[r2SCAN+rVV10] shorted metal/Zn0.67Mg0.33O/metal structure ((0001)-oriented wurtzite film, Re(0001) electrodes), 8 cation planes thick, ordered alloy with zigzag chains of the rarer cation, hcp Re strained to fit the film, single domain, at the interface that the polarization points toward (remark: not checked against measurements; an interface reacted): 2D density of Zn(film)···Re(electrode) close contacts = 22.0 per nm², d_min(Zn_film–Re_electrode) = 2.85 Å, average Zn(film)–Re(electrode) contact distance = 2.87 Å, 2D density of Mg(film)···Re(electrode) close contacts = 3.7 per nm², d_min(Mg_film–Re_electrode) = 2.90 Å, average Mg(film)–Re(electrode) contact distance = 2.90 Å